According to r2SCAN, the (011) face of Ba3Ca2Ge3 [Cmcm] has a specific surface energy of 0.54 J m⁻².